DFT results

Q: What does DFT-r2SCAN give for NaBC₂O₆ in C2, no. 5?
A: The magnetic moment is 0.00 μB per atom.

Q: What does DFT-HSE06 give for ferroelectric RDP (RbH₂PO₄)?
A: The magnetic moment is 0.00 μB per atom.

Task: estimate the DFT-r2SCAN result for Tl₇Fe₂O₂Cl₈ in Immm, no. 71.
Answer: magnetic moment 0.00 μB per atom

Task: estimate the r²SCANh result for Mg₄ZnSe₅ in I-4, no. 82.
Answer: magnetic moment 0.00 μB per atom

Task: estimate the optB86b-vdW result for PbSn2IF5 in Cm.
Answer: magnetic moment 0.00 μB per atom

Task: estimate the DFT-PBEsol result for TiSe in P6₃/mmc, no. 194.
Answer: magnetic moment 0.00 μB per atom

Task: estimate the DFT-r2SCAN result for Ca2BeN2 in I4/mmm.
Answer: magnetic moment 0.00 μB per atom

Task: estimate the r²SCAN+rVV10 result for CeSnPN in R-3m, no. 166.
Answer: magnetic moment 0.00 μB per atom

Task: estimate the DFT-r2SCAN result for Pt₃SbSe₅ in R3, no. 146.
Answer: magnetic moment 0.00 μB per atom

Q: What does r²SCAN+rVV10 give for CsRb₂YBr₆ in Pc, no. 7?
A: The magnetic moment is 0.00 μB per atom.

Q: What does DFT-r2SCAN give for Cs3FeS3 in R3m?
A: The magnetic moment is 0.00 μB per atom.

Task: estimate the r²SCAN+rVV10 result for 1T-Gd2CCl2 in P-3m1 (remark: the magnetic order is undecided).
Answer: magnetic moment 0.00 μB per atom

Task: estimate the r²SCAN+U result for Li₅Fe₃O₈ in F222, no. 22 (remark: the magnetic order is undecided).
Answer: magnetic moment 0.31 μB per atom

Q: What does DFT-r2SCAN give for Pt₂BeAl in P2₁, no. 4?
A: The magnetic moment is 0.00 μB per atom.

Task: estimate the r²SCAN+rVV10 result for BeSc2CS2 in R3m.
Answer: magnetic moment 0.00 μB per atom

Task: estimate the DFT-r2SCAN result for Li2ScTl in Fm-3m.
Answer: magnetic moment 0.00 μB per atom

Task: estimate the DFT-PBE result for Cu₂GeSe₃ in Cc, no. 9.
Answer: magnetic moment 0.00 μB per atom

Task: estimate the DFT-PBE result for LiScO₂ in I4₁/amd, no. 141.
Answer: magnetic moment 0.00 μB per atom

Q: What does r²SCAN+rVV10 give for SnPO₃F in Cc, no. 9?
A: The magnetic moment is 0.00 μB per atom.

Task: estimate the r²SCAN+U result for KNiPt₃O₈ in R-3m, no. 166.
Answer: magnetic moment 0.08 μB per atom

Q: What does r²SCAN+rVV10 give for rhombohedral Pb₂ScNbO₆ in R3, no. 146?
A: The magnetic moment is 0.00 μB per atom.

Task: estimate the DFT-r2SCAN result for K₂NbO₃(OH) in Cm, no. 8.
Answer: magnetic moment 0.00 μB per atom

Task: estimate the DFT-r2SCAN result for Pd₃Tl₂TeS in R3m, no. 160.
Answer: magnetic moment 0.00 μB per atom

Task: estimate the DFT-r2SCAN result for (H₃O)GeF₅ in P2₁, no. 4.
Answer: magnetic moment 0.00 μB per atom

Task: estimate the DFT-PBE result for YSc in P-6m2.
Answer: magnetic moment 0.00 μB per atom

Q: What does DFT-PBE give for Be5Ge3Si2N10 in Cm?
A: The magnetic moment is 0.00 μB per atom.

Task: estimate the DFT-r2SCAN result for LuAcWO6 in P-31c.
Answer: magnetic moment 0.00 μB per atom

Task: estimate the DFT-r2SCAN result for MgBeH4 in I-4.
Answer: magnetic moment 0.00 μB per atom

Task: estimate the DFT-r2SCAN result for Cd₃ZnTe₂Se₂ in C2, no. 5.
Answer: magnetic moment 0.00 μB per atom

Q: What does DFT-PBEsol give for PaAs₂ in P4/nmm, no. 129?
A: The magnetic moment is 0.00 μB per atom.

Task: estimate the r²SCAN0 result for NaLi(BF₄)₂ in P2₁/c, no. 14.
Answer: magnetic moment 0.00 μB per atom

Task: estimate the r²SCAN+rVV10 result for LiScTe₂ in P-3m1, no. 164.
Answer: magnetic moment 0.00 μB per atom